DFT results

We ran r2SCAN meta-GGA on LaZn₅ (P6/mmm, hexagonal) (crystal structure from r2SCAN) and found that its Fermi velocity averaged over the Fermi surface is 6.50 ×10⁵ m/s.
When CrB-type ZrPt (structure optimized with r2SCAN, axes chosen so that b > c > a) is calculated with r2SCAN+SOC (remark: the lattice has imaginary phonons at 295 K in one or more functionals), the Fermi velocity averaged over the Fermi surface is 5.33 ×10⁵ m/s.
We ran DFT (PBEsol) on LiNi₂Si (Fm3̄m, cubic) (crystal structure from r2SCAN) and found that its Fermi velocity averaged over the Fermi surface is 6.16 ×10⁵ m/s.
When PdHg (P2₁3, cubic) (crystal structure from r2SCAN) is calculated with r2SCAN+SOC, the Fermi velocity averaged over the Fermi surface is 6.89 ×10⁵ m/s.
We ran r2SCAN meta-GGA on β-Sr₂GeN₂ (structure optimized with r2SCAN, axes chosen so that c > b > a) (remark: its Fermi surface is small, so slight doping could change this greatly) and found that its Fermi velocity averaged over the Fermi surface is 3.16 ×10⁵ m/s.
When RbAu5 (P6/mmm) (r2SCAN structure) is calculated with HSE06 hybrid DFT, the Fermi velocity averaged over the Fermi surface is 11.2 ×10⁵ m/s.
We ran DFT (PBEsol) on cementite-type Pd₃P (after r2SCAN structural relaxation, unit cell with c < a < b) and found that its Fermi velocity averaged over the Fermi surface is 4.80 ×10⁵ m/s.
We ran HSE06 hybrid DFT on SrZn2Ge2 (I4/mmm) (r2SCAN structure) and found that its Fermi velocity averaged over the Fermi surface is 8.52 ×10⁵ m/s.
When ZrNi₂Al₅ (I4/mmm, tetragonal) (crystal structure from r2SCAN) is calculated with r2SCAN meta-GGA, the Fermi velocity averaged over the Fermi surface is 6.02 ×10⁵ m/s.
When Ni₅Ge₃ (C2/c, monoclinic) (DFT structure at the r2SCAN level, a axis longest and c shortest) is calculated with HSE06 hybrid DFT, the Fermi velocity averaged over the Fermi surface is 5.04 ×10⁵ m/s.
When TlMo₃Te₃ (P6₃/m, hexagonal) (crystal structure from r2SCAN) is calculated with LAK (remark: without dispersion, so weakly bound layers or chains may lie too far apart; its Fermi surface is small, so slight doping could change this greatly), the Fermi velocity averaged over the Fermi surface is 7.30 ×10⁵ m/s.
When CaIr₂B₂ (Fddd, orthorhombic) (structure optimized with r2SCAN, axes chosen so that c > b > a) is calculated with DFT (PBEsol), the Fermi velocity averaged over the Fermi surface is 4.88 ×10⁵ m/s.